DFT results

PtCl2(CO)2* + H* → PtCl(CO)2* + HCl* on the Si-terminated PtSi(011) surface (b < a < c) | rev-vdW-DF2 (remark: this method puts whole depositions too far uphill; a pose with a barely broken bond is lower; a bond is so stretched that an adsorbate may be little more than its pieces) | ΔE of reaction with adsorbates at infinite separation: 0.69 eV
amorphous Al2O3 film surface with an areal OH density of 7.2/nm², reaction C4H10O3P* + H2 → BuPO3H2 + H* at a full inhibitor layer of butylphosphonic acid (bound by BuPO3H2 + OH* → PC4H10O3* + H2O; 5.4 per nm²), surface cell area 1.11 nm² | HSE06-D3(BJ)//r²SCAN+rVV10 (remark: r2SCAN+rVV10 missed its lab check on layers' densities and losses; one patch of a glass that a learned potential made; other bonds change too; the reference surface relaxed to a lower form; the slab has a lower form) | overall energy change of reaction from isolated reactants to isolated products: 2.66 eV | product desorption energy: 1.06 eV
bond scission in SiH2I2* giving SiH2I* + I* on Si-terminated tetragonal MoSi2(112) after adsorption of an additional 16.9 Si atoms nm⁻², supercell area of 1.24 nm² | r²SCAN+rVV10//rev-vdW-DF2 (remark: not checked against measurements; the surface itself rearranges; the layer rearranges into a lower form than its reference; the layer has a lower arrangement that the search missed) | ΔE of reaction with adsorbates at infinite separation: -1.66 eV
reaction Ir(Me-amd)* → Ir* + Me-amd* on Al/Ir-terminated IrAl(110), Me-amd: N,N'-dimethylacetamidinate | rev-vdW-DF2 (remark: this method puts whole depositions too far uphill) | ΔE of reaction with adsorbates at infinite separation: 0.13 eV
(101)-oriented α-cristobalite SiO2 capped with 4.9 Cl atoms per nm² of surface, reaction Cl* + SiMe3(NMe2) → NMe2* + SiMe3Cl (SiMe3(NMe2) = (dimethylamino)trimethylsilane), surface cell area 1.63 nm² | optB88-vdW//r²SCAN+rVV10 (remark: not checked against measurements) | energy change of reaction from isolated reactants to adsorbed products: -0.76 eV | overall energy change of reaction from isolated reactants to isolated products: -0.40 eV | reaction energy from the separated reactants to the separated products, with the surface annealed: -0.52 eV | product desorption energy: 0.36 eV
Cu2O(100) with 5.6 bridging OH per nm² (a model of copper's native oxide), carrying the product of O-H* + RuO4 → O-RuO3(OH)*, reaction RuO3(OH)* + H2 → RuHO3* + H2O, 1.43 nm² cell | r²SCAN+rVV10 (remark: not checked against measurements; the precursor's own reaction is doubtful) | overall energy change of reaction from isolated reactants to isolated products: -0.11 eV
reaction H2* → 2 H* on Al/Ni-terminated NiAl(110) precovered with 7.5 Cl per nm², supercell area of 0.94 nm² | RPBE//rev-vdW-DF2 (remark: not checked against measurements) | ΔE of reaction with adsorbates at infinite separation: -0.46 eV
CH2NCH* → CH2N* + CH* step on ruthenium/silicon-terminated CsCl-type RuSi(110) | rev-vdW-DF2 (remark: not checked against measurements) | ΔE of reaction with adsorbates at infinite separation: -0.49 eV
otherwise adsorbate-free Si(001)-(2×1), reaction I* + H* → HI(g) (recombinative desorption) at neighbouring atoms of two dimers in one row (Ge-I and Ge-H), 2.36 nm² supercell | rev-vdW-DF2//r²SCAN+rVV10 (remark: not checked against measurements; a state with two lone dangling bonds may have a lower, spin-polarized form) | ΔE to the non-interacting products (reaction energy): 1.67 eV
otherwise H-covered Si(110), reaction BH2* + H* → BH* + H2(g) (elimination from an adsorbed fragment; the group's H leaves with the other site's H, and its B atom bonds to that site) at two bonded surface atoms (Si-BH2 and Si-H), 1.25 nm² cell | RPBE//r²SCAN+rVV10 (remark: not checked against measurements) | E(separated products) − E(initial state): 1.61 eV | reaction energy (to the adsorbed products, before desorption): 1.62 eV | desorption energy E_des of the gaseous product: -0.01 eV
the reaction Zn(C2H5)(hfac)* → Zn(C2H5)* + hfac* on Ru(0001), hfac: hexafluoroacetylacetonate | RPBE//rev-vdW-DF2 (remark: this method puts whole depositions too far uphill) | ΔE of reaction with adsorbates at infinite separation: -0.39 eV
elementary step Ta(CH3O)2(ads) + H(ads) → Ta(CH3O)(ads) + CH3OH(ads) on the Si-terminated (10-12) surface of TaSi2 | RPBE//rev-vdW-DF2 (remark: this method puts whole depositions too far uphill) | ΔE of reaction with adsorbates at infinite separation: 0.76 eV
CH3C(CH)CH3* → CH3C(C)CH3* + H* on Al/Co-terminated CoAl(110) | r²SCAN+rVV10//rev-vdW-DF2 (remark: not checked against measurements; the slab's lower magnetic state isn't used) | ΔE of reaction with adsorbates at infinite separation: -0.76 eV
OH-covered a-HfO2 with 6.7 OH nm⁻², reaction O-H* + AlCl3 → O-AlCl2* + HCl (first ligand exchange), 1.19 nm² supercell | HSE06-D3(BJ)//r²SCAN+rVV10 (remark: not checked against measurements; one patch of a glass that a learned potential made) | reaction energy after desorption of the gaseous product, relative to the separated reactants: -1.85 eV | reaction energy at the most stable site found, from separated reactants to separated products: -2.08 eV | energy change from separated reactants to products still adsorbed on the surface: -2.36 eV | E_des of the gaseous product: 0.52 eV
CH3CH2CHC* → CH3CHCHC* + H* on Al/Sc-terminated Al3Sc(111) | RPBE//rev-vdW-DF2 (remark: not checked against measurements) | ΔE of reaction with adsorbates at infinite separation: 0.42 eV
SiH2F* → SiHF* + H* on the Si-terminated CoSi2(111) surface | RPBE//rev-vdW-DF2 (remark: not checked against measurements) | ΔE of reaction with adsorbates at infinite separation: -0.33 eV
CO2(ad) → CO(ad) + O(ad) on β-Mo2N(001) (Mo/N-terminated) | optB88-vdW//rev-vdW-DF2 (remark: not checked against measurements) | ΔE of reaction with adsorbates at infinite separation: -0.23 eV
clean copper (111) surface, reaction [C2H3O2]* + MoCl5 → Cl* + [C2H3O2]MoCl4* at a full inhibitor layer of acetic acid (bound by AcOH → C2H3O2* + ½ H2; 6.7 per nm²), less one molecule per cell,, surface cell area 1.48 nm² | optB88-vdW//r²SCAN+rVV10 (remark: not checked against measurements) | energy change of reaction from isolated reactants to adsorbed products: -1.65 eV
bare W(110), reaction SiH3(nBu) → SiH2(nBu)* + H* (SiH3(nBu) = butylsilane), 1.13 nm² cell | rev-vdW-DF2//r²SCAN+rVV10 (remark: not checked against measurements) | reaction energy to the adsorbed products relative to the separated reactants (annealed surface): -3.27 eV
otherwise H-passivated 4H-SiC(0001) surface with bilayer-high steps, reaction SiH3* + H* → SiH2* + H2(g) (elimination from an adsorbed fragment; the group's H leaves with the other site's H, and its Si atom bonds to that site) at two neighbouring atoms of a step's edge (C-SiH3 and C-H), 2.62 nm² supercell | RPBE//r²SCAN+rVV10 (remark: not checked against measurements) | ΔE to the non-interacting products (reaction energy): 2.02 eV | ΔE_rxn (adsorbed products, before desorption): 2.05 eV | E_des of the gaseous product: -0.03 eV
clean iridium (111) surface, reaction MoCl5 → MoCl4* + Cl*, surface cell area 1.02 nm² | r²SCAN+rVV10 (remark: not checked against measurements) | energy change of reaction from isolated reactants to adsorbed products: -4.41 eV
methylated silica glass (SiCOH) with three Si atoms per methyl group (simulation cell Si30C10O55H30), reaction Si-CH3 + HF → Si-F + CH4 of one molecule with one Si-CH3 bond, scission of a representative 1.83 Å bond, with 3 O and 1 C around the attacked silicon and 3 H and 1 Si around the leaving carbon, whose other bonds lie 110°, 111° and 112° from it | rev-vdW-DF2 on r²SCAN+rVV10 geometries (remark: the same calculation in r2SCAN+rVV10 missed its lab check on reaction energies; the glass is a bond-switching model) | ΔE_rxn (vs. free molecule + empty glass, by-product removed to the gas phase, negative = favourable): -1.39 eV
H-covered Si(001)-2×1, with one Ga atom just under the site, reaction H* + H* → H2(g) (recombinative desorption) at the two atoms of one dimer (Si-H and Si-H), 2.36 nm² cell | rev-vdW-DF2//r²SCAN+rVV10 (remark: not checked against measurements) | ΔE to the non-interacting products (reaction energy): 1.36 eV | ΔE_rxn (adsorbed products, before desorption): 1.32 eV | E_des of the gaseous product: 0.05 eV
the reaction TiCpCl2* → TiCpCl* + Cl* on Al-terminated γ-TiAl(110) | RPBE//rev-vdW-DF2 (remark: this method puts whole depositions too far uphill; may include the slab's own magnetism) | ΔE of reaction with adsorbates at infinite separation: 0.11 eV
reaction HI* + O* → OH* + I* on Ni/Si-terminated NiSi(111) | rev-vdW-DF2 (remark: not checked against measurements) | ΔE of reaction with adsorbates at infinite separation: -1.38 eV
mono-Cl-terminated Ge(111), one Cl per top-layer Ge, etch step (*Ge)GeCl3 + HCl(g) → *GeH + GeCl4(g) (HCl breaking the last Ge-Ge back bond; once the site has reacted with 2 HCl), 1.25 nm² supercell | HSE06-D3(BJ)//r²SCAN+rVV10 (remark: not checked against measurements; includes the strain of a crowded layer; other bonds change too) | ΔEr from isolated reactants to desorbed products: -1.20 eV | reaction energy with products still adsorbed, relative to the separated reactants: -1.79 eV | desorption energy (E_des) of the gas-phase product: 0.59 eV
clean platinum (111) surface, reaction SiMe2(NMe2)2 → C6H17N2Si* + H* (by C-H scission; SiMe2(NMe2)2 = bis(dimethylamino)dimethylsilane), surface cell area 1.07 nm² | RPBE//r²SCAN+rVV10 (remark: not checked against measurements; its electronic state is in doubt) | energy change of reaction from isolated reactants to adsorbed products: 0.86 eV
the reaction Mo(CH2CHCH2)Cp(CO)* → Mo(CH2CHCH2)(CO)* + (Cp)* on Mo(321) | r²SCAN+rVV10//rev-vdW-DF2 (remark: this method puts whole depositions too far uphill) | ΔE of reaction with adsorbates at infinite separation: -0.79 eV
decomposition of adsorbed CHCH2CCCH to adsorbed CH2CCCH and adsorbed CH on the Rh(211) surface | optB88-vdW//rev-vdW-DF2 (remark: not checked against measurements) | ΔE of reaction with adsorbates at infinite separation: -0.49 eV
a-Si3N4 slab terminated by NH2 (4.3 nm⁻²) and NH (4.3 nm⁻²), reaction N-H* + AsH3 → N-AsH2* + H2, surface cell area 1.16 nm² | HSE06-D3(BJ)//r²SCAN+rVV10 (remark: not checked against measurements; its edge-sharing tetrahedra may be unusually reactive; one patch of a glass that a learned potential made; the slab has a lower form) | energy change of reaction from isolated reactants to adsorbed products: 0.20 eV | overall energy change of reaction from isolated reactants to isolated products: 0.34 eV | product desorption energy: 0.14 eV
elementary step Nb(CH3)2(ads) + H(ads) → Nb(CH3)(ads) + CH4(ads) on the Si-terminated (10-12) surface of NbSi2 | r²SCAN+rVV10//rev-vdW-DF2 (remark: this method puts whole depositions too far uphill; a bond is so stretched that an adsorbate may be little more than its pieces) | ΔE of reaction with adsorbates at infinite separation: 0.06 eV
MoOCl3* → MoCl3* + O* on the Si-terminated Mo3Si(110) surface | RPBE//rev-vdW-DF2 (remark: this method puts whole depositions too far uphill) | ΔE of reaction with adsorbates at infinite separation: -0.31 eV